Computed values

crystal; space group; case; method; remark; spin density integrated over the atom's Voronoi cell [electrons]
Si; -; Sc_Si defect, charge 0, spin 1/2, about Cs symmetry, nucleus: Si with 4 Si at 2.32 to 2.36 Å, 2.32 Å from the atom with the most spin; DD-PBE0 on HSE06 geometries; sensitive to the k-mesh; 0.018
4H-SiC; P63mc; nearest-neighbor O_C–Va_C pair, 4H polytype, charge +1, spin 1/2, on the hexagonal site of C and the quasi-cubic site of C, about Cs symmetry, nucleus: Si with 4 C at 1.88 to 1.90 Å, 3.06 Å from the atom with the most spin, mean of 2 alike; r2SCAN on HSE06 geometries; -; 0.016
α-quartz SiO2; P3221; B_Si defect, charge +1, spin 1, about C2 symmetry, nucleus: Si with 4 O at 1.59 to 1.69 Å, 1.69 Å from the atom with the most spin, mean of 2 alike; r2SCAN on HSE06 geometries; "a lower, rearranged state exists; HSE06, which gave the structure, may spread the hole too far"; -0.009
β-Si3N4; P63/m; interstitial O, charge -1, spin 1/2, about Cs symmetry, nucleus: Si with 4 N at 1.74 Å, 3.06 Å from the atom with the most spin; DD-PBE0 on HSE06 geometries; this charge is never the stable one; -0.001
m-HfO2; -; S_O defect, charge +1, spin 1/2, on the O site with 3 Hf at a mean 2.08 Å, about C1 symmetry, nucleus: Hf with 6 O at 2.06 to 2.17 Å and 1 S at 2.44 Å, 2.44 Å from the atom with the most spin; DD-PBE0 on HSE06 geometries; this charge is never the stable one; -0.002